Computed values

BaPd₃Sb (#74) by r²SCAN+rVV10 -> bulk modulus 76 GPa
CaIrZn₂ (#62) by r2SCAN meta-GGA -> theoretical density 7.96 g/cm3, energy relative to competing phases 35 meV atom⁻¹, cohesive energy of the solid 3.46 eV atom⁻¹, Fermi-level density of states 0.40 per eV per atom